(001) Hf2TaC3 surface (Immm, no. 71), 14.5 Å slab; DFT (PBEsol); surface energy 3.7 J m⁻²
(010) IrPtGeSi surface (Pmc21, no. 26), 18.2 Å slab; DFT (PBE) (remark: doubtful: it includes the strain energy of another functional's geometry); surface energy 1.9 J m⁻²
(110) zinc-blende cadmium(II) selenide surface, 11.0 Å slab; MACE-MPA-0+D3(BJ) (machine-learned potential); surface energy 0.4 J m⁻²
(10-10) InGaAlAs3 surface (P63mc, no. 186), 3.5 Å slab; DFT (PBEsol); surface energy 0.5 J m⁻²